1. a-InGaZnO4 (cooling rate 270 K/ps), Zn atom (bonded to 4 O; 3.81 Å from the defect) at an O vacancy holding one H (charge +1; as H on metal; the missing O was bonded to 2 In and 1 Ga; nearest metals Ga at 1.5 Å, In at 2.2 Å, In at 2.7 Å, Ga at 3.5 Å and Ga at 3.6 Å): r²SCAN (remark: such values missed their lab check; a learned potential made the glass) ⁶⁷Zn C_Q -21.6 MHz, asymmetry parameter of the nuclear quadrupole interaction 0.33
2. amorphous indium gallium zinc oxide with an atomic ratio of In:Ga:Zn = 2:1:1, In atom (bonded to 5 O; 3.73 Å from the defect) at interstitial H (charge -1; as a hydroxyl; nearest metals Zn at 2.5 Å, Zn at 2.6 Å, Ga at 2.7 Å, In at 2.8 Å and Ga at 3.0 Å): LAK on r²SCAN geometries (remark: such values missed their lab check, which had only other elements; a learned potential made the glass; the structure isn't a minimum in HSE06; metals trap two of the electrons, and in HSE06 such forms are almost never as stable as charge +1; includes a lasting rearrangement of the glass) ¹¹⁵In NQCC (C_Q) -244 MHz
3. V_O-2H complex in a-InGaZnO with In:Ga:Zn = 4:2:3: HSE06 (relaxed in HSE06) (remark: a learned potential made the glass; not checked against measurements; the RPA puts such levels lower in energy) σ of ε(+2/0) over sites 0.17 eV, standard deviation of the (+2/0) charge transition level over sites, after any downhill hop in each charge state 0.24 eV
4. H-occupied O vacancy in amorphous Ga-Zn oxide with Ga:Zn = 1:2, charge -1, with H bonded to Zn at 1.53 Å, and 2.73 Å from the nearest O: r²SCAN (remark: a learned potential made the glass; this method's wavenumbers just missed their lab check) top harmonic frequency among the H vibrations 1857 1/cm, net atomic charge of H from Bader analysis -0.36 e